Simulation summary

SevenNet-0 (machine-learned potential) predicts that CaIrAl6 in No. 123 has an isotropic shear modulus μ (Hill approximation) of 21.22 GPa, a Young's modulus (Voigt–Reuss–Hill average) of 58.69 GPa, an elastic stiffness c11 of 122.6 GPa, an elastic stiffness c12 of 54.44 GPa, an elastic stiffness c13 of 71.25 GPa and an elastic stiffness c33 of 115.0 GPa.
r²SCAN+D3(BJ)-ATM predicts that a (10-11)-oriented surface of SrAl2Ge2O8 in No. 147 (film thickness 11.9 Å) has an IP of 6.17 eV.
DFT-PBEsol predicts that a neutral Ru antisite on the Pt site in CaRuPtSi2 in No. 119 (25-atom supercell) has a near-Fermi-level density of states (DOS, window half-width ≈ 0.4 eV) of 0.389 states/eV per atom.
BLYP predicts that the (11-20) surface of Pt2Zn4AlSi in P-6m2 (4.2 Å film) has a near-Fermi-level density of states (DOS, window half-width ≈ 0.2 eV) of 0.418 states/eV per atom.
hybrid DFT (HSE06) gives a (110) film of Pd2AuBi (about 9 Å thick, with Pt for the outermost Au) an electron work function of 4.71 eV.
hybrid DFT (HSE06) predicts that Si-site Sn (site 5 of 8) in GeSi4C2 in No. 8 (1 in every 24 substituted) has a substitution energy E_sub of 1.92 eV.
MACE-MPA-0 (machine-learned potential) predicts that a (001)-oriented surface of NaFeGe2O6 pyroxene (film thickness 10.5 Å) (remark: not the ground state) has a surface energy σ of 0.97 J m⁻².
hybrid DFT (HSE06) predicts that the (11-20) surface of Ca2MgS3 in P-3m1 (9.7 Å film) has a CBM depth below vacuum of 2.03 eV.
DFT (r2SCAN) gives a (100)-oriented surface of ordered Hg0.6Zn0.4Te in No. 5 (film thickness 20.0 Å) a surface energy σ of 0.41 J m⁻².
r²SCAN+SOC gives YZr2N3 in No. 164 a near-Fermi-level density of states (DOS, window half-width ≈ 0.4 eV) of 0.280 states/eV per atom.
DFT (r2SCAN) gives a (10-10)-oriented surface of In3PAs2 in No. 164 (film thickness 6.8 Å) an average nearest-neighbor distance ⟨d_NN⟩ of 2.687 Å, a vertical distance between the film's topmost and bottommost nuclei of 6.928 Å and a separation of the closest pair of atoms of 2.600 Å.
hybrid DFT (HSE06) predicts that O-site S in Ca2LaBiO6 in No. 148 (2.38% S doping) has a unit cell dimension a of 6.019 Å, a c-axis length of 14.79 Å, a mean distance between the dopant and its 4 nearest neighbours of 2.714 Å and a volumetric strain based on volume per atom of 1.149 %.
PET-OMAD-S (machine-learned potential) gives TaNb2Mo5C8 in No. 6 an isotropic shear modulus μ (Hill approximation) of 184.5 GPa, a Young's modulus (Voigt–Reuss–Hill average) of 460.3 GPa, a maximum phonon frequency at Γ (simulation cell) of 714.1 1/cm, a mixing enthalpy with respect to Fmm2 Ta3NbC4 and Fmm2 NbMo3C4 of -16.01 meV atom⁻¹, a Poisson's ratio (Hill) of 0.247 and a polycrystalline P-wave velocity of 7.708 km s⁻¹.
DFT (r2SCAN) gives Sr-site Hf in SrAl4O7 in No. 15 (1 in every 4 substituted) (remark: doubtful: the moment doesn't fit the electron count, so bands are partly filled on this k-mesh) a net spin magnetisation per cell of 0.960 μ_B and a highest spin moment of any atom of 0.409 μ_B.
DFT-PBEsol gives a (11-20)-oriented surface of MnSe in No. 194 (film thickness 7.5 Å) (remark: not the ground state) a net magnetization of 2.00 μ_B/atom.
DFT (r2SCAN) gives a neutral Zr vacancy (6-fold site) in Zr3Ge2 in P4/mbm (30-atom cell) an average outward movement of the atoms coordinating the defect site of -0.027 Å and a largest displacement magnitude among host-lattice atoms of 0.084 Å.
DFT (r2SCAN) gives Ta-site Ni (6-fold site) in Ta3B2 in No. 127 (1 in every 18 substituted) a near-Fermi-level density of states (DOS, window half-width ≈ 0.4 eV) of 0.344 states/eV per atom.
mBEEF gives RhCu2Al4 in No. 65 a near-Fermi-level density of states (DOS, window half-width ≈ 0.4 eV) of 0.229 states/eV per atom.
HSEsol gives Bi-site Pb in Pd3Bi2MnO8 in No. 2 (1 in every 4 substituted) a net spin magnetisation per cell of 5 μ_B and a highest spin moment of any atom of 2.793 μ_B.
DFT (r2SCAN) predicts that a neutral H interstitial in antiperovskite Rb3AuO in Pm-3m (40-atom cell) has a largest displacement magnitude among host-lattice atoms of 0.798 Å.
DFT (r2SCAN) predicts that Te substituting for Se (site 2 of 3) in Ba6SSe5 in C2/m (1 in 15) has a unit cell dimension a of 8.127 Å, a unit-cell parameter b of 14.07 Å, a c-axis length of 8.130 Å, a mean distance between the dopant and its 6 nearest neighbours of 3.418 Å and a volumetric strain based on volume per atom of 1.153 %.
DFT (r2SCAN) gives Si-site Sn in ZnIn2SiO6 in No. 148 (1 in every 4 substituted) (remark: doubtful) a substitution energy E_sub of 3.69 eV.
r²SCAN+rVV10 gives a 2D sheet of AgP2BiSe6 in No. 148 (1 monolayer) (remark: doubtful) a CBM depth below vacuum of 4.01 eV.
SG4 predicts that the (10-10) surface of CdZn2S3 in P31m (5.8 Å film) has a computed VBM–CBM gap of 2.32 eV.
PBEsol+DMFT predicts that Mo-site Mn in TaMoFe4 in No. 216 (1 in every 4 substituted) has a largest local d moment surviving at long times in the paramagnet of 3.341 μ_B and a max. instantaneous d moment of 3.557 μ_B.
DFT (r2SCAN) gives Sr2Ag3AlSn4 in No. 115 a unit cell dimension a of 4.543 Å, a c-axis length of 12.26 Å, a ρ_calc of 6.568 g/cm3, an average nearest-neighbor distance ⟨d_NN⟩ of 2.916 Å and an average distance between Al and its 4 nearest neighbours of 2.811 Å.
hybrid DFT (HSE06) gives Ba-site La (14-fold site) in Ba5P4 in No. 64 (1 in every 20 substituted) a substitution energy E_sub of 0.18 eV.
DFT-PBEsol gives a (100)-oriented surface of LaRhPF in No. 129 (film thickness 9.7 Å) an IP of 3.83 eV.
PET-OMat-S (machine-learned potential) predicts that BaCaGa6SiGe in No. 38 has an isotropic shear modulus μ (Hill approximation) of 15.97 GPa, a Young's modulus (Voigt–Reuss–Hill average) of 43.27 GPa, a maximum phonon frequency at Γ (simulation cell) of 289.1 1/cm, a mixing enthalpy with respect to Amm2 Ba2Ga6SiGe and Amm2 Ca2Ga6SiGe of 8.001 meV atom⁻¹, a Poisson's ratio (Hill) of 0.355 and a polycrystalline P-wave velocity of 3.677 km s⁻¹.
hybrid DFT (HSE06) predicts that Pt-site Pd in Ru4Pt in No. 194 (25% Pd doping) has a near-Fermi-level density of states (DOS, window half-width ≈ 0.4 eV) of 0.737 states/eV per atom.
DFT (r2SCAN) gives N-site O in Hf4TiCN4 in No. 87 (1 in every 16 substituted) a near-Fermi-level density of states (DOS, window half-width ≈ 0.4 eV) of 0.314 states/eV per atom.
DFT (LDA) predicts that a (110)-oriented surface of TiMoSn in No. 139 (film thickness 8.9 Å) (remark: doubtful: it includes the strain energy of another functional's geometry) has a surface energy σ of 1.84 J m⁻².